antiparallel bilayer SnS2 sliding from AbC AcB to AbC BaC stacking, biaxial strain of +2%, stacking sequence read from the bottom up, capital letters denote anions
functional: optB86b-vdW
remark: not checked against measurements; sensitive to the choice of valence shells
shear domain-wall energy per unit length in the FK model: 0.758 eV/nm
tensile DW energy (FK model): 1.213 eV/nm
tensile domain wall thickness in the FK model: 5.02 nm